Calculated properties

optB88-vdW on rev-vdW-DF2 geometries gives an ordered monolayer of the silanetriol C11H27NO3Si (O-H* + R-Si(OH)3 → O-Si(OH)2R* + H2O, R = 11-aminoundecyl) on hydroxyl-covered (0001) plane of α-phase Al2O3 with 15.3 × 10¹⁴ bridging OH groups per cm² (remark: this kind of calculation missed its lab check; the silanes aren't cross-linked) an energetically most favourable coverage on a per-molecule basis, of 3.41 and 5.11 of 3.41 molecules/nm².
rev-vdW-DF2 gives an ordered monolayer of the phosphonic acid C12H11O3P (R-PO(OH)2 → RPO3H* + ½ H2, R = biphenyl-4-yl) on adsorbate-free Ag(111) surface (remark: this kind of calculation missed its lab check) a molecular areal density of lowest energy per molecule (candidates 3.47, 3.97 and 4.63) of 4.63 molecules/nm².
BEEF-vdW on rev-vdW-DF2 geometries predicts that an ordered monolayer of the sulfonic acid C6H6O3S (R-SO3H → RSO3* + ½ H2, R = phenyl) on unmodified NiAl (110) surface (remark: this kind of calculation missed its lab check) has an energetically most favourable coverage on a per-molecule basis, of 3.46 and 4.33 of 3.46 molecules/nm².
optB88-vdW on rev-vdW-DF2 geometries gives an ordered monolayer of the phosphonic acid C10H6F17O3P (R-PO(OH)2 → RPO3H* + ½ H2, R = 1H,1H,2H,2H-perfluorodecyl) on bare Pt(111) (remark: this kind of calculation missed its lab check) a molecular areal density of lowest energy per molecule (candidates 2.5, 3 and 3.75) of 3.00 molecules/nm².